First-principles data

NbN (P-6m2), Bi at the N position (BiN); RPBE on r2SCAN geometries (remark: not checked against measurements); E_sol(Bi) vs. bulk Bi and N2 11.69 eV
bare Cu2O(111), surface Cu atom (bonded to O, and to Cl of the adsorbate; 0.6 Å below the adsorbate-free surface's top heavy atom) beside reacted SiHCl3 (split into Cl2HSi (on Cu and O) and Cl (on Cu)), coverage 0.81 per nm²; r2SCAN ΔSCF on r2SCAN+rVV10 geometries (remark: its lab check passed, but had no case like this; another termination may be more stable; the surface is metastable, as it has a lower form; includes a rearrangement of the slab; its calibration, in a metal, may not carry over; other products may be lower; less sure for a transition metal in a compound); Cu 2p3/2 core ionization energy (relative to the vacuum level of the surface with no adsorbate, calibrated using one experimental peak) 937.75 eV
GaN (P6_3mc), N recoil, wurtzite phase, 74 eV PKA bonded to 4 Ga, 192 atoms, T = 0 K, launched ~3° off [000-1] and 3° off the vector to a bonded neighbor, aimed to miss the Ga atom 1.9 Å ahead by 0.1 Å, one MD run; PBEsol on r2SCAN geometries (remark: not checked against measurements); stored energy E_stored of the displacement damage after structural relaxation 7.39 eV
otherwise H-passivated Ge(001)-2×1 surface, reaction Cl* + H* → HCl(g) (recombinative desorption) at facing atoms of two dimer rows (Ge-Cl and Sn-H), 2.56 nm² simulation cell; RPBE//r2SCAN+rVV10 (remark: not checked against measurements); E_rxn to fully separated products 1.58 eV; energy of reaction to the adsorbed products (desorption not included) 1.64 eV; desorption energy E_des (gaseous product) -0.06 eV
ordered In0.25Al0.75As (P-43m), Si at the Al position (SiAl), ordered phase of the alloy; r2SCAN with HSE06 band edges (remark: such peaks were too low in GaN; this method missed its lab check on levels); emission peak energy for radiative hole capture in charge state -1 0.81 eV
single Ta atom adsorbed at the B step edge (triangular microfacet) of Ru(0001); transition-state theory on r2SCAN+rVV10 with PBEsol's prefactor (remark: this method missed its lab check on barriers; the program warned about an electronic state; the slab's magnetism may be an artefact; the prefactor is assumed, and may be tenfold off); exchange rate per path for step descent at 25 °C 18000 s⁻¹; exchange rate per path for step descent at 100 °C 770000 s⁻¹; exchange rate per path for step descent at 250 °C 5.4e+07 s⁻¹; exchange rate per path for step descent at 400 °C 5.7e+08 s⁻¹
a-Si3N4 surface at coverages of 4.3 nm⁻² for NH2 and 4.3 nm⁻² for NH, etch step (*N)2(*NH)Si(NH2) + HF(g) + NH3(g) → (*N)2SiF(NH2)···*NH2 + NH3(g) (HF adding across the Si-N back bond (to *NH), with NH3 as the proton's relay), at the Si coordinated before reaction to four N (1.71, 1.71, 1.81, 1.85 Å), 1.16 nm² cell; rev-vdW-DF2//r2SCAN+rVV10 (remark: not checked against measurements; a proton is already shared or passed in the adsorbed state; one patch of a glass that a learned potential made; one site of one small amorphous model; the surface is metastable, as it has a lower form); ΔE_ads of the co-adsorbed reactant pair (negative if favorable) -1.54 eV
the reaction HfCpN* + H* → HfN* + CpH* on Hf/N-terminated HfN(100); rev-vdW-DF2 (remark: the saddle is only one stage's, and another may be higher; DFT didn't follow the whole path); Hf-C bond length in the transition state (breaking bond) 2.44 Å; C–H distance in the transition state, forming bond 1.53 Å; ν‡ (magnitude of the imaginary frequency, fixed slab) 1294 cm^-1; net Bader charge of the adsorbate at the transition state -1.02 e; zero-point vibrational energy correction to the forward reaction barrier -0.06 eV